Calculations on Hf2MnIr in Fm-3m with DFT-LDA yield an electronic DOS in a window of about ±0.2 eV centered on the Fermi energy of 0.325 states/eV per atom.

Calculations on Y3InS6 in R3 with GGA-PBEsol yield an elastic modulus C13 of 57.26 GPa, an elastic modulus C33 of 94.71 GPa, an elastic modulus C44 of 25.29 GPa, an isotropic Poisson ratio (VRH) of 0.362, a vL (polycrystal) of 5.175 km s⁻¹ and a transverse wave speed cT in a polycrystalline solid of 2.404 km s⁻¹.

Calculations on Zr5Co4Cu in P4/mmm with SG4 yield a compression modulus of 156 GPa.

Calculations on BaSrIrNiO6 in F-43m with RPA@r2SCAN (remark: doubtful: it includes the strain energy of another functional's geometry) yield a ΔHf of -1.83 eV atom⁻¹.

Calculations on Mo6PtGa in Pm-3 with r²SCAN yield a ΔHf of -0.16 eV atom⁻¹.

With r²SCAN, we obtain for PtPd2 in Cmcm a density ρ of 15.05 g cm⁻³, a mean distance to the closest neighbouring atom of 2.750 angstrom, a unit cell dimension a of 3.945 angstrom, a unit cell dimension b of 11.73 angstrom, a c-axis length of 3.890 angstrom and a mean Pd-site bond distance (CN = 12) of 2.769 angstrom.

With r2SCAN+SOC, we obtain for SrLaRu2Sn2 in P4mm a ΔHf of -0.50 eV atom⁻¹.

Calculations on In2Al5As6Sb in R3m (-0.75% biaxial strain in the (0001) plane) with r²SCAN yield a unit cell dimension a of 4.107 angstrom, a c-axis length of 71.72 angstrom, a density ρ of 4.449 g cm⁻³, a mean distance to the closest neighbouring atom of 2.499 angstrom, a shortest Sb–neighbor distance in the first coordination shell of 2.639 angstrom and a distance from antimony to the furthest atom in its first coordination sphere of 2.698 angstrom.

Calculations on MnCo2Ga3 in P4/mmm (-3.6% biaxial strain parallel to (110), zero out-of-plane strain) with r²SCAN yield an electronic DOS in a window of about ±0.2 eV centered on the Fermi energy of 0.353 states/eV per atom, a spin polarization around the Fermi energy of -11.73 %, a largest on-site spin moment of 2.921 Bohr magnetons, an elastic strain energy of 36.08 meV/atom and a mean in-plane normal stress in the tension-positive convention of -14.41 GPa.

With SevenNet-0 (machine-learned potential), we obtain for ScGaSe2O6F2 in Pm a cell volume per atom of 13.9 A^3/atom.

With HSE, we obtain for AuNbF6 in Fm-3m a calculated band gap of 4.01 eV.

With DFT-LDA, we obtain for Cu2Si in Cmcm an electronic DOS in a window of about ±0.2 eV centered on the Fermi energy of 0.191 states/eV per atom and a relative energy vs. the P-62m polymorph of -20.10 meV/atom.

Calculations on Sr2CuIn3 in Cm (on the lattice of Sr2AuIn3) with r2SCAN+SOC yield an electronic DOS in a window of about ±0.2 eV centered on the Fermi energy of 0.506 states/eV per atom.

With r²SCAN, we obtain for SiO2 in Ibam (-3.6% [100] uniaxial strain) a low-frequency dielectric constant of 4.5. Experiment gives unstrained SiO2 (amorphous, fused silica) a static permittivity of 3.78.

Calculations on SrCP2 in R-3m with GGA-PBEsol (remark: doubtful) yield a low-frequency dielectric constant of 15.2.

With N12-SX, we obtain for Lu2CCl2 in R-3m (at 4.5 GPa) a calculated band gap of 1.28 eV.

Calculations on ordered Hf1.5Ti0.5Ge in Fmm2 with OFR2 yield a cell volume per atom of 18.1 A^3/atom.

With r²SCAN, we obtain for FrBiN2 in Fd-3m (at the lattice parameters of FrNbN2) a minimum optical phonon frequency ω_min at the Γ point (imaginary modes negative) of -322.4 cm⁻¹.

Calculations on SrAuSn2Si in I4mm with HSE yield a ΔHf of -0.38 eV atom⁻¹.

With GGA-PBEsol, we obtain for MgTiZr2C in P4/mmm a basal-plane resistivity scaling figure of merit (ρ0λ) of 15.02 10⁻¹⁶ Ω m², a ρλ product along [001] of 13.96 10⁻¹⁶ Ω m², an isotropic Poisson ratio (VRH) of 0.224, a vL (polycrystal) of 7.013 km s⁻¹, a transverse wave speed cT in a polycrystalline solid of 4.182 km s⁻¹ and a ΘD (elastic) of 530.2 K.

Calculations on Ag2ZnSiS3Se in Cm with GGA-PBEsol (remark: doubtful) yield a hole conductivity effective mass (directional harmonic mean) of 0.808 m0.

With r²SCAN, we obtain for ZrRhPdAg in Pmmm a unit cell dimension a of 3.725 angstrom, a unit cell dimension b of 4.058 angstrom, a c-axis length of 4.303 angstrom, a density ρ of 10.43 g cm⁻³ and a mean distance to the closest neighbouring atom of 2.754 angstrom.

Calculations on NaSc2NbO6 in R3 with r²SCAN yield a ΔHf of -3.26 eV atom⁻¹.

Calculations on Ba4SbBr5 in Immm with GGA-PBEsol yield a cell volume per atom of 40.5 A^3/atom.